- bare Si(100) in the p(2×2) buckled-dimer reconstruction relative to OH-terminated amorphous SiO2 (4.1 groups/nm²), initial uptake of Si2H6 with no inhibitor, precursor pressure at the surface 10 Pa: transition-state theory on optB88-vdW//r2SCAN+rVV10 (no better than guessing on published processes) (remark: r2SCAN+rVV10 missed its lab check on sticking probabilities; first steps on ideal surfaces, not a film's selectivity; one patch of a glass that a learned potential made; the limits are for a further step that takes 1 s or no time; the slab has a lower form; this approach missed its lab check on selectivity) lower limit of log10 of the uptake rate on bare Si over that on SiO2 (500 °C) 6.5, lower limit of log10 of the uptake rate on bare Si over that on SiO2 (600 °C) 5.7, upper limit of log10 of the uptake rate on bare Si over that on SiO2 (500 °C) 8.3, upper limit of log10 of the uptake rate on bare Si over that on SiO2 (600 °C) 7.4